An S atom (in C2H5S, which has no bond to the surface; bonded to C) of the adsorbed product of the step OH* + EtSH → SEt* + H2O on hydroxyl-terminated MgO(111) with 13.1 bridging OH groups per square nanometer (coverage = 1.09/nm2) was studied in r2SCAN+rVV10 (remark: the product may have lower forms), where its S-C bond distance equals 1.83 Å and its Δz above the uppermost heavy atom of the adsorbate-free surface equals 1.2 Å.

An S atom (in C2H5S; bonded to C, and to 3 Co of the surface) of the adsorbed product of the step EtSH → SEt* + H* (EtSH dissociates at a bond to H) on adsorbate-free Co (0001) facet (coverage = 1.19/nm2) was studied in r2SCAN+rVV10 (remark: the product may have lower forms), where its S-C bond distance equals 1.85 Å, its minimum adsorbate–substrate bond length d(S–Co) equals 2.18 Å, its longest S–Co bond length to the surface equals 2.27 Å and its Δz above the uppermost heavy atom of the adsorbate-free surface equals 1.7 Å.

Within r2SCAN+rVV10, an S atom (bonded to 2 C) of gaseous dimethyl sulfide (Me2S) (isolated molecule) is found to have a S-C bond distance of 1.80 Å.

Within r2SCAN+rVV10, an S atom (in C2H5S; bonded to C, and to Ti of the surface; accepting an H bond from O) of the adsorbed product of the step OH* + EtSH → SEt* + H2O on hydroxylated anatase TiO2(001) at a terminal OH coverage of 4.7 nm⁻² (coverage = 0.78/nm2) (remark: the real surface's full reconstruction is left out; the product may have lower forms) is found to have a S-C bond distance of 1.84 Å, an adsorbate–surface S–Ti bond length of 2.33 Å, a H···acceptor distance of the hydrogen bond accepted from O of 1.94 Å and a Δz above the uppermost heavy atom of the adsorbate-free surface of 0.6 Å.

Within r2SCAN+rVV10, an S atom (bonded to 2 C, and to Hf of the surface) of intact adsorbed thiophene on hydroxyl-covered monoclinic HfO2(-111) with OH densities of 2.3 nm⁻² (terminal) and 2.3 nm⁻² (bridging) (coverage = 0.76/nm2) is found to have a S-C bond distance of 1.72 Å, an adsorbate–surface S–Hf bond length of 2.92 Å and a Δz above the uppermost heavy atom of the adsorbate-free surface of 1.2 Å.

An S atom (bonded to 2 C) of gaseous thiophene (in the isolated-molecule limit) was studied in r2SCAN+rVV10, where its S-C bond distance equals 1.71 Å.

An S atom (in CH3S; bonded to C, and to 2 Ru of the surface) of reacted MeSH (split into CH3S (on Ru) and H (on Ru)) on clean (110)-oriented RuAl surface (coverage = 1.00/nm2) was studied in r2SCAN+rVV10 (remark: other products may be lower), where its S-C bond distance equals 1.83 Å, its minimum adsorbate–substrate bond length d(S–Ru) equals 2.29 Å, its longest S–Ru bond length to the surface equals 2.31 Å and its Δz above the uppermost heavy atom of the adsorbate-free surface equals 1.9 Å.